Calculated properties

When Ba2ZrTaO6 (P4/mmm) is calculated with MACE-MPA-0 (machine-learned potential), the Hill shear modulus is 77.25 GPa, the Hill-averaged Young's modulus is 198.2 GPa, the second-order elastic constant C11 is 283.5 GPa, the second-order elastic constant C12 is 88.47 GPa, the second-order elastic constant C13 is 87.05 GPa and the second-order elastic constant C33 is 278.9 GPa.